First-principles data

DFT-PBEsol predicts that Al4As2GaP3 (I-4m2, no. 119) has a polycrystalline shear wave velocity of 3.673 km s⁻¹ and a Debye temperature from elastic wave velocities of 438.4 K. AK13 predicts that BeCu2S4Si (I-42m, no. 121) has a calculated direct band gap of 2.290 eV. DFT-r2SCAN predicts that Bi4CdSr4Zn (Cm, no. 8) (+1.2% (001) biaxial strain) has a cell volume per atom of 35.2 Å³ per atom. SevenNet-l3i5 (machine-learned potential) gives Hf4N4OS (Cmmm, no. 65) an E_f of -1.90 eV atom⁻¹. DFT-r2SCAN gives Ga4SSe2Te3 (P1, no. 1) an average electron effective mass of 0.21 m₀. DFT-HSE06 gives Ag2S2SeSiTeZn (Cm, no. 8) a cell volume per atom of 24.0 Å³ per atom. DFT-r2SCAN predicts that CdMgS2 (R3m, no. 160) (under uniaxial strain of +1% in the [0001] direction, other dimensions fixed) has a calculated direct band gap of 2.374 eV. DFT-r2SCAN predicts that δ-AuSn (P63/mmc, no. 194) has a length of lattice vector a of 4.354 Å, a c lattice constant of 5.601 Å, a crystal density of 11.40 g/cc, a ⟨d_NN⟩ of 2.839 Å and an average distance from Au to its 8 nearest neighbors of 2.858 Å. Experimentally, it has a = 4.323, c = 5.523 Å (NiAs (B8) type, powder, X-ray diffraction) and a density of 11.6 g/cm³ (NiAs type). DFT (LDA) gives Zr2TiSe3H3I3 (Cm) a cell volume per atom of 18.9 Å³ per atom. DFT-HSE06 gives Cd5Hg3S8 (P3m1, no. 156) (ε_biax = -3% in the (0001) plane, all other strains zero) a ⟨d_NN⟩ of 2.502 Å, a minimum distance from Cd to its nearest neighbors of 2.497 Å and a longest Cd bond length in the first coordination shell of 2.505 Å. HISS gives ZnPbP2 (I-42d) (+3% biaxial strain in the (001) plane) a calculated direct band gap of 0.711 eV, an energy relative to the unstrained structure of 13.89 meV/atom and an average of the two in-plane principal stresses (tension taken as positive) of 3.189 GPa. DFT (LDA) predicts that Ga2LiRbS4 (I-4, no. 82) (remark: doubtful: it includes the strain energy of another functional's geometry) has an E_f of -1.02 eV atom⁻¹.